DFT results

| compound | symmetry | system | method | remark | E_vac − E_CBM [eV] | measured |
|---|---|---|---|---|---|---|
| HgCd2S2Se | P3m1 | (11-20) surface, 4.2 Å film | PBEsol | - | 3.99 | - |
| CuP2 | P21/c, No. 14 | (110)-oriented surface, thickness t = 3.5 Å | PBEsol | - | 4.53 | - |
| Zn3SSe2 | P3m1, No. 156 | (11-20)-oriented surface, thickness t = 6.0 Å | PBE | - | 3.74 | - |
| In4Se3S | C2/m, No. 12 | two-dimensional crystal, 1-layer-thick film | PBE+D3(BJ) | doubtful | 4.44 | - |
| LiH | Fm-3m | (110) surface, 14.1 Å film | HSE06 | - | 1.01 | - |
| CdCl2 | R-3m, No. 166 | two-dimensional crystal, 1-layer-thick film | rev-vdW-DF2 | - | 4.28 | - |
| zircon-type YVO4 | - | (100)-oriented surface, thickness t = 7.1 Å | optB86b-vdW | - | 4.39 | - |
| beta-Li3Sb | - | (110)-oriented surface, thickness t = 9.3 Å | HSEsol | - | 2.71 | Li3Sb (hexagonal, P63/mmc): electron affinity = 2.9 eV (n-type photocathode) |